We ran r2SCAN+rVV10 on Sc on Ge's site in alpha-GeSe in Pnma and found that its r$_{min}$(Sc–Se), charge state q = +1 is 2.69 Å, its magnitude of the Sc displacement from its lattice site for defect charge +1 is 0.46 Å, its r$_{min}$(Sc–Se), charge state q = -1 is 2.64 Å and its magnitude of the Sc displacement from its lattice site for defect charge -1 is 0.47 Å.